DFT results

HSE06 on r²SCAN+rVV10 geometries run on Hf0.5Zr0.5O2:(La,Ta) in the polar Pca2₁ phase, on 6.25% and 6.25% of cation sites respectively, zero stress, single Hf14Zr14La2Ta2O64 SQS, lowest-energy unconstrained switching path found, 32 f.u. reversed (remark: not checked against measurements) finished: transition-state energy for polarization switching, relative to the initial polar state = 32.1 meV per formula unit
optB88-vdW//rev-vdW-DF2 run on reaction dmap* → CH3N(CH3)CH2C(CH3)O* + H* on Ni/Si-terminated NiSi(111) precovered with 10.4 O per nm², 1.16 nm² cell, dmap: 1-dimethylamino-2-propoxide (remark: the same calculation in rev-vdW-DF2 missed its lab check on clean surfaces' barriers; the layer has a lower arrangement that the search missed; the surface itself rearranges; the layer rearranges into a lower form than its reference; the search may have missed a lower arrangement of the layer; may include a further rebuilding of the surface) finished: change in apparent activation energy relative to the clean surface, both measured from the gas phase = -0.24 eV
r2SCAN run on ruthenium aluminide (#221), freestanding 0.75-nm-thick (100)-oriented thin film, 5 atomic layers, Al-terminated on both sides, ordered F adlayer of 5.6 atoms/nm² on the top surface, T = 300 K, transport along [010] (remark: not checked against measurements) finished: ballistic conductance per unit width = 5.91 G₀/nm, ballistic conductance per unit cross-sectional area = 0.614 ×10¹⁵ S/m², ballistic conductance per area normalized to the bulk value = 0.485, fraction of bulk conductivity at the same constant scattering time = 0.443, ballistic conductance ratio G/G_clean (same crystallographic direction) = 1.23
rev-vdW-DF2//r²SCAN+rVV10 run on benzene adsorbed on bare Ge(100), with buckled dimers (p(2×2)), molecular adsorption, coverage 0.78 nm⁻² (remark: the same calculation in r2SCAN+rVV10 missed its lab check) finished: adsorption energy (negative if bound) = -0.38 eV
transition-state theory on HSE06-D3(BJ)//r²SCAN+rVV10 run on Si(110), with one H on each top Si atom, etch step Cl2(g) → Cl (on a further Si) + Cl (on the site's own Si and its neighbour H), with the surface's Si-H (the named bond) parted (the first reaction of Cl2 near the Si-H end group's bond of (*Si)(*SiH)2SiH), 1.25 nm² cell (remark: r2SCAN+rVV10 missed its lab check on barriers; a lower path may exist; another bond may react more easily) finished: log10 of the forward rate per vacant site (s⁻¹) from the gas at a reactant partial pressure of 1 Torr and 25 °C = -2.0, log10 of the forward rate per vacant site (s⁻¹) from the gas at a reactant partial pressure of 1 Torr and 250 °C = 0.2, log10 of the forward rate per vacant site (s⁻¹) from the gas at a reactant partial pressure of 1 Torr and 600 °C = 1.5, base-10 logarithm of the first-order rate constant in s⁻¹ for reaction of the adsorbed reactant at 25 °C = 4.8, base-10 logarithm of the first-order rate constant in s⁻¹ for reaction of the adsorbed reactant at 250 °C = 8.1
ωB97M-V/SMD//B3LYP-D4 run on second transition state in the aqueous cleavage of the Si-O bond of Si(OH)3-OTi(OH)3 (a cluster model of a silicate of Ti) by water (helped by H3PO4), 3 further explicit waters, etchant at 1 mol/L, associative path; at this point: H transfer finished: bond order (Wiberg) of the Si–O linkage to the departing fragment = 0.54, intrinsic atomic orbital (IAO) charge on the Si center = 1.87 e, IAO partial charge of the leaving oxygen atom = -0.86 e
LDA run on tetragonal (P42/nmc) HfO2 with Cd on 6.25% of the cation sites and compensating vacancies on 3.12% of the O sites, stress-free, one quasi-random Hf30Cd2O62 cell (remark: not checked against measurements; the tetragonal cell is distorted, and is tetragonal only on average) finished: shortest axis of the pseudocubic unit cell = 5.041 Å, intermediate pseudocubic lattice parameter = 5.042 Å, longest edge of the pseudocubic cell = 5.079 Å
detailed balance with unit sticking on optB88-vdW//rev-vdW-DF2 run on CH3OH on Ru(10-11) (remark: the same calculation in rev-vdW-DF2 missed its lab check on binding energies) finished: log₁₀ of the desorption rate coefficient in s⁻¹ at 200 °C = 7.6, log₁₀ of the desorption rate coefficient in s⁻¹ at 300 °C = 9.0, log₁₀ of the desorption rate coefficient in s⁻¹ at 400 °C = 9.9
rev-vdW-DF2//r²SCAN+rVV10 run on CF3COOH on amorphous Al2O3 with 7.2 OH/nm², coverage 0.90 per nm², reacted: split into C2O2F3 (on Al) and H (on O), 1 O-H bond opened (remark: not checked against measurements; one small patch, and a learned potential made the glass; the surface is metastable, as it has a lower form; other products may be lower) finished: reactive adsorption energy E_ads vs. gas-phase adsorbate (more negative = stronger binding) = -1.55 eV
PBEsol (partly with r²SCAN force constants) + T-matrix and Boltzmann transport run on 3C-silicon carbide, substitutional iridium on the carbon site, charge state +1, free-carrier scattering neglected, defect concentration 1 × 10²⁰ cm⁻³ (remark: the same calculation in r2SCAN missed its lab check on dopants that give free carriers; the defect's scattering is probably a little low; from a small supercell, whose images affect the defect strongly) finished: lattice contribution to the thermal conductivity at 200 K = 185 W/(m·K), lattice contribution to the thermal conductivity at 400 K = 134 W/(m·K), lattice contribution to the thermal conductivity at 600 K = 103 W/(m·K)
PBEsol ΔSCF on r²SCAN+rVV10 geometries run on pristine W(110), C atom (bonded to H and 2 O, and to W of the surface) of intact adsorbed HCOOH, surface coverage 0.88 nm⁻² (remark: not checked against measurements) finished: ΔBE(C 1s) vs. C bonded to H and 2 O in HCOOH(g) (adsorbate-free surface work function added) = -4.21 eV
RPBE run on interstitial O at the (101)[010] symmetric tilt grain boundary in θ-CuAl2, one solute atom per 0.92 nm² (remark: not checked against measurements; a lower structure of the clean boundary exists) finished: free-surface minus interface segregation energy per solute atom (Rice-Wang, negative = embrittling), with the most stable site on either fracture surface = 0.24 eV
r²SCAN+rVV10 run on α-cristobalite SiO2 cut along the (101) plane and hydroxylated to 4.9 Q³ Si–OH groups per nm², etch step (*O)Si(OH)3 + H2O(g) → *OH + Si(OH)4(g) (H2O breaking the last Si-O back bond, with a neighbouring group of the surface as the proton's relay; once the site has reacted with 2 H2O), 1.63 nm² surface cell finished: lower bound on the wavenumber of the unstable (imaginary) mode at the TS = 611 cm⁻¹
ωB97M-V//ωB97X-D3(BJ) run on gaseous ZrCl2(NEt2)⁺, rearranged, cation of: dichloro(diethylamido)zirconium finished: spin multiplicity of the ground state = 1
r²SCAN+rVV10 run on Rh(111) with 1.0 Br per nm² on its terrace, etch step *Rh + *Br → RhBr(g) (the Rh is an adatom, and takes Br from the terrace), 0.99 nm² cell (remark: r2SCAN+rVV10's magnetism here may be an artefact) finished: q_Bader(Br, reacting atom) at the TS = -0.35 e
r2SCAN run on Be on W's site in amorphous W2N, mean over sites (remark: not checked against measurements; a learned potential made the glass) finished: energy of substitution with Be and W chemical potentials taken from the bulk elements = -0.12 eV